{"formula": "a-In–Ga–Zn–O with cation ratio In:Ga:Zn = 1:3:2", "case": "O atom (bonded to 1 In and 2 Ga at 1.84 to 2.09 Å), undefected host, quenched structure no. 4", "xc": "r²SCAN with semicore states", "remark": "such values missed their lab check; a learned potential made the glass", "¹⁷O quadrupolar coupling constant C_Q [MHz]": 5.54}
{"formula": "clean TiO2-terminated (001) surface of tetragonal SrTiO3", "case": "etch step *OH + *OH → *O + H2O(g) (H2O forming from OH and a neighbouring OH; once the site has reacted with 2 HBr), 1.21 nm² supercell", "xc": "RPBE//r²SCAN+rVV10", "remark": "not checked against measurements; a better way to the gas may need less; the initial surface may have a lower form", "overall barrier including desorption (largest rise from any state to a later one) [eV]": 1.02}
{"formula": "a-In–Ga–Zn–O with cation ratio In:Ga:Zn = 10:1:1", "case": "O atom (bonded to 3 In; 2.68 Å from the defect) at interstitial H (charge -1; as H on metal; nearest metals In at 1.8 Å, In at 1.8 Å, In at 3.2 Å, In at 3.3 Å and In at 3.5 Å)", "xc": "r²SCAN", "remark": "not checked against measurements; a learned potential made the glass; usually not the lowest form at this charge; includes a lasting rearrangement of the glass; without the cell's charged background, about 0.2 eV higher per unit of positive charge; with the core hole its sign may differ", "initial-state ΔBE(O 1s) vs. the O mean in the defect-free film [eV]": -0.25, "O 1s binding energy shift in the initial-state approximation, relative to the same atom without the defect [eV]": -0.03}
{"formula": "HfO2", "sg": "Pca21", "case": "interstitial Fe, in the lowest form on its migration path", "xc": "r²SCAN", "remark": "not checked against measurements", "relaxation volume ΔV_rel of the 0 charge state [Å³]": 10.2}
{"formula": "HfO2:Nd (Pca2₁, 6.25% cation-site substitution, 1.56% of O sites vacant for charge balance)", "case": "film orientation (111), 0% biaxial strain, Hf30Nd2O63 simulation cell, one quasi-random structure", "xc": "r²SCAN", "remark": "not checked against measurements", "unit-cell dimension a [Å]": 5.270, "b [Å]": 5.057, "lattice constant c [Å]": 5.104}
{"formula": "bare Cu(111)", "case": "surface Cu atom (bonded to 9 Cu, and to N of the adsorbate; 0.1 Å above the adsorbate-free surface's top heavy atom) beside intact adsorbed 1,2,4-triazole, coverage 1.14 per nm²", "xc": "PBEsol ΔSCF on r²SCAN+rVV10 geometries", "remark": "its lab check passed, but had no case like this", "Cu 2p3/2 binding energy (referenced to the Fermi level, calibrated to one measured line) [eV]": 932.62, "XPS chemical shift of Cu 2p3/2 from the substrate component [eV]": -0.19}
{"formula": "interstitial Mo atom in hydrogenated amorphous carbon (a-C:H) containing 36 at.% H", "case": "averaged over the lowest-energy site in each cell", "xc": "DD-PBE0 on r²SCAN geometries", "remark": "not checked against measurements; the glass is a bond-switching model; an electronic state is unsure", "(+1/0) thermodynamic transition level above the valence band edge [eV]": 1.15}
{"formula": "rhombohedral ZnInGaO4", "sg": "#160", "case": "Sr-for-In substitution", "xc": "DD-RSH-CAM", "distance between Sr and its nearest neighbor O in the +1 charge state [Å]": 2.29, "off-center distance of the Sr dopant, charge state +1 [Å]": 0.65, "distance between Sr and its nearest neighbor O in the 0 charge state [Å]": 2.33, "off-center distance of the Sr dopant, charge state 0 [Å]": 0.05, "distance between Sr and its nearest neighbor O in the -1 charge state [Å]": 2.40, "off-center distance of the Sr dopant, charge state -1 [Å]": 0.02}